Simulation summary

formula, space group, system, method, remark, defect formation energy [eV]
Ti3TaAl4, C2/m, "neutral Ti-on-Al antisite (site 2 of 2), 32-atom cell, from the pure elements", MACE-MPA-0 (machine-learned potential), -, 0.85
Pt2PdF9, P321, "neutral F vacancy (next to 2 Pt), 36-atom cell, from the pure elements", DFT-PBEsol, "doubtful: a missing or small moment may come from starting with too little spin, or none", 2.70
VPd3Au12, P4/mmm, "neutral palladium antisite on the gold site (site 2 of 5), 32-atom cell, from the pure elements", DFT-r2SCAN, -, -0.18
Zr2Ti6Si7Ge, Cm, "neutral zirconium antisite on the titanium site (site 5 of 5), 32-atom cell, from the pure elements", DFT (LDA), doubtful: it includes the strain energy of another functional's geometry, -0.56
Ca2Ir3AuGe4, P-4m2, "neutral Au vacancy, 40-atom cell, from the pure elements", DFT-HSE06, doubtful: it includes the strain energy of another functional's geometry, -0.09
TiTaWMo, F-43m, "neutral Mo vacancy, 32-atom cell, from the pure elements", DFT-HSE06, doubtful: it includes the strain energy of another functional's geometry, 3.00
PtPdTe2Se2, Pc, "neutral tellurium antisite on the selenium site (next to 1 Pd, 2 Pt and 1 Te), 24-atom cell, from the pure elements", optB86b-vdW, doubtful: it includes the strain energy of another functional's geometry, -0.01
scheelite-type ScVO4, I4_1/a, "neutral vacant oxygen site, 24-atom cell, from the pure elements", DFT-HSE06, doubtful: it includes the strain energy of another functional's geometry, 3.40
BaMg2FeH8, P-3m1, "neutral vacant hydrogen site (1-fold site), 36-atom cell, from the pure elements", DFT-r2SCAN, -, 1.42
Ti3C2As, P6_3/mmc, "neutral interstitial arsenic, 48-atom cell, from the pure elements", PET-MAD-S 1.6 (machine-learned potential), -, 5.97
Ga3Al2B3P8, P222, "neutral B vacancy (site 3 of 3), 32-atom cell, from the pure elements", PET-MAD-S 1.6 (machine-learned potential), -, 3.58
TaW3Mo2N6, P3m1, "neutral vacant nitrogen site (site 6 of 6), 48-atom cell, from the pure elements", DFT-PBEsol, -, 1.59
Sc4IrNi2Zn, R-3m, "neutral Zn-on-Ir antisite, 32-atom cell, from the pure elements", DFT (LDA), doubtful: it includes the strain energy of another functional's geometry, 1.58
Ti5Co, P6_3/mmc, "neutral vacant titanium site (12-fold site), 36-atom cell, Ti-rich", MACE-MPA-0 (machine-learned potential), -, 1.36
PdZrWSe6, -, "neutral tungsten antisite on the selenium site (site 6 of 6) in a sheet, 27-atom cell, from the pure elements", DFT-HSE06, doubtful: it includes the strain energy of another functional's geometry, 3.99
Mg2Cd3HgTe6, P-4m2, "neutral vacant tellurium site (site 2 of 3), 24-atom cell, from the pure elements", DFT-HSE06, doubtful: it includes the strain energy of another functional's geometry, 3.10
Ca4Ti4O11, Pm, "neutral vacant titanium site (5-fold site), 38-atom cell, from the pure elements", DFT-PBEsol, -, 3.49
LaTiSb2, P4/nmm, "neutral titanium antisite on the lanthanum site, 32-atom cell, from the pure elements", r2SCAN+SOC, doubtful: it includes the strain energy of another functional's geometry, 3.45
Pd6CuBi, P4/mmm, "neutral Pd-on-Bi antisite, 32-atom cell, from the pure elements", DFT-r2SCAN, -, 0.82
Ti2Ir2In, P4/mbm, "neutral vacant iridium site, 40-atom cell, from the pure elements", mBEEF, doubtful: it includes the strain energy of another functional's geometry, 2.37
La2Au4GaSi3, P-4m2, "neutral vacant gold site (site 3 of 3), 30-atom cell, from the pure elements", DFT-r2SCAN, -, 1.82
MnPt8, I4/mmm, "neutral Mn-on-Pt antisite (next to 2 Mn and 10 Pt), 27-atom cell, Pt-rich", MACE-MPA-0 (machine-learned potential), -, 0.54
CsMnTe2, P-1, "neutral lithium interstitial, 32-atom cell, from the pure elements", N12, doubtful: it includes the strain energy of another functional's geometry, -0.38
Ag5Se, P-62m, "neutral vacant silver site (next to 10 Ag and 2 Se), 36-atom cell, Ag-rich", DFT-HSE06, doubtful: it includes the strain energy of another functional's geometry, 0.38
HfZr2TiO8, C2/m, "neutral Zr vacancy, 36-atom cell, from the pure elements", DFT-HSE06, -, 17.80
SnSi5, Cmc2_1, "neutral interstitial tin, 36-atom cell, Sn-rich", OFR2, doubtful: it includes the strain energy of another functional's geometry, 1.34
Ag14GaSn, Amm2, "neutral vacant silver site (site 1 of 7), 32-atom cell, from the pure elements", DFT-HSE06, doubtful: it includes the strain energy of another functional's geometry, 0.92
Hf2SiAsTe2, -, "neutral Hf-on-Te antisite in a sheet, 54-atom cell, from the pure elements", DFT-PBEsol, -, 4.68
In6GaP5As2, Cm, "neutral gallium antisite on the arsenic site (site 2 of 2), 42-atom cell, from the pure elements", DFT-r2SCAN, doubtful, 2.05
artroeite (H2PbAlO2F3), -, "neutral interstitial fluorine, 36-atom cell, from the pure elements", r2SCAN+rVV10, doubtful: it includes the strain energy of another functional's geometry, -0.31
ordered PtS0.8Se1.2, P-3m1, "neutral vacant sulfur site (site 2 of 2), 45-atom cell, from the pure elements", r2SCAN+D3(BJ), -, 2.21
Na2TlBiI6, R3, "neutral vacant sodium site (site 2 of 2), 30-atom cell, from the pure elements", DFT-HSE06, doubtful: it includes the strain energy of another functional's geometry, 3.59